First-principles data

We ran r²SCAN+rVV10 with HSE06 band edges on a Te-on-Cd antisite in ordered Mg0.5Cd0.5Te (space group No. 122) (growth conditions most conducive to defect formation) (remark: further charges may be stable) and found that its energy of defect formation with the Fermi level at the gap centre is 1.63 eV.

We ran r²SCAN with HSE06 band edges on a N substitutional on O in minrecordite (CaZn(CO3)2) (growth conditions most conducive to defect formation) (remark: further charges may be stable) and found that its energy of defect formation with the Fermi level at the gap centre is 2.73 eV.

When a N substitutional on Se in hafnium selenide (HfSe3) (space group No. 11) (atomic position 2e: 0.61, 0.25, 0.83) is calculated with r²SCAN+rVV10 with HSE06 band edges, the trap level E_t − E_v (0/-) is 0.38 eV and the trap depth E_c − E_t (0/-) is 0.56 eV.

When an O substitutional on P in Be2Sn2As3P (space group No. 5) is calculated with r²SCAN with HSE06 band edges (remark: further charges may be stable), the trap level E_t − E_v (+/-) is 0.20 eV, the trap depth E_c − E_t (+/-) is 1.16 eV, the trap level E_t − E_v (-/2-) is 1.18 eV and the trap depth E_c − E_t (-/2-) is 0.18 eV.

We ran r²SCAN+rVV10 on PtAsTe4 (space group No. 12) and found that its calculated E_g (1L) is 0.00 eV.

We ran DFT-r2SCAN on a half-Heusler TaCoSn(311) slab (outermost layer Sn, subsurface Ta) and found that its E_vac − E_F is 4.20 eV.

We ran r²SCAN with HSE06 band edges on a Na interstitial in cubic Dy2O3 (growth conditions most conducive to defect formation) and found that its defect formation energy of the +1 charge state for E_F at the valence band edge is -2.28 eV.

We ran DFT-r2SCAN on a (001)-oriented surface of Ta4VMn5 intermetallic (space group No. 123) (outermost layer Ta, subsurface Mn, Ta, Mn, Ta and Mn) and found that its E_vac − E_F is 4.55 eV.

When Co migration by the interstitial mechanism in GaP (space group F-43m) (zinc-blende, charge +1, unpaired electrons: 2) is calculated with DFT-r2SCAN, the 3D migration energy barrier E_m is 0.59 eV.

When the (10-11) surface of Y10IrAl3 (space group P63/mmc) (ending in 2 Y over 2 Y and 3 Y) is calculated with DFT-r2SCAN, the E_vac − E_F is 2.88 eV.

We ran DFT-HSE06 on a pair made of a Be substitutional on Al and a Sc substitutional on Al in wurtzite AlN (space group No. 186) and found that its complex binding energy (p-type limit, E_F = E_v, > 0 is attractive) is 0.14 eV, its complex binding energy (E_F = E_v + E_g/2, > 0 is attractive) is 0.10 eV, its complex binding energy (n-type limit, E_F = E_c, > 0 is attractive) is 0.10 eV and its complex binding energy (neutral pair from neutral constituents, > 0 is attractive) is 0.09 eV.

We ran DFT-r2SCAN on an Ag2GeO3(011) slab (space group No. 19) (outermost layer a half layer of Ag, subsurface Ag) and found that its isotropic surface stress f (tensile positive) is -0.9 N/m.